Q: What does r²SCAN+rVV10 give for the band of the O-H stretch of weakly hydrogen-bonded OH bonded to two Al (2 modes per cell) at the reacting site after the step O-H* + HfCl4 → O-HfCl3* + HCl on hydroxyl-terminated α-Al<sub>2</sub>O<sub>3</sub>(0001) (15.3 μ-OH/nm²) (1.4 nm² cell) (remark: such values missed their lab check in r2SCAN+rVV10; the product may have lower forms; rough for a hydrogen-bonded group)?
A: The Morse-estimated fundamental ν<sub>01</sub> is 3529 1/cm.

Q: What does r²SCAN+rVV10 give for the band of the N-H stretch of weakly hydrogen-bonded NH bonded to three Ti (4 modes per cell) at the reacting site after the step N-H* + MoO2Cl2 → N-MoO2Cl* + HCl on TiN(111) terminated by a full monolayer of NH on the next-layer N sites (0.9 nm² cell) (remark: such values missed their lab check in r2SCAN+rVV10; an idealized termination; the product may have lower forms; rough for a hydrogen-bonded group)?
A: The Morse-estimated fundamental ν<sub>01</sub> is 3300 1/cm.

Task: estimate the r²SCAN+rVV10 result for the band of the O-H stretch of hydrogen-bonded OH bonded to Si (one mode per cell) at the reacting site after the step O-H* + HfCl4 → O-HfCl3* + HCl on α-cristobalite SiO2(101) with 4.9 single silanols per nm² (1.6 nm² cell) (remark: such values missed their lab check in r2SCAN+rVV10; the product may have lower forms; rough for a hydrogen-bonded group).
Answer: Morse-estimated fundamental ν<sub>01</sub> 3417 1/cm